{"compound": "low-density non-crystalline InGaZnO4 (mass density 5.53 g/cm³)", "system": "H atom (neighbours Ga at 1.67 Å (which has 4 O), In at 2.00 Å (5 O); nearest O at 2.46 and 2.53 Å) at an O vacancy holding one H (charge 0; as H on metal; the missing O was bonded to 3 In and 1 Ga; nearest metals Ga at 1.9 Å, In at 2.3 Å, In at 2.5 Å, In at 2.8 Å and In at 2.9 Å)", "method": "HSE06 on r2SCAN geometries", "remark": "a learned potential made the glass; this form is never the stable one in HSE06", "net s spin on the atom (in its PAW sphere) [electrons]": 0.005}